First-principles data

TiSb on β-Ga2O3(001)
functional: r2SCAN
interfacial energy σ: -1.95 J/m^2

α-FeSi2 on a Si(001) substrate, with interfacial Te
functional: r2SCAN
interfacial energy σ: 1.30 J/m^2

HfLu–a-Al2O3 interface
functional: r2SCAN with HSE06 band edges
remark: a learned potential made the glass; doubtful
p-SBH: 4.885 eV

Sc4C3(110) (I-43d) on a Cu2GeS3(010) (Cc) substrate
functional: r2SCAN+rVV10 with HSE06 band edges
ΔEv (film relative to the substrate): 0.43 eV
ΔEc (film relative to the substrate): 0.17 eV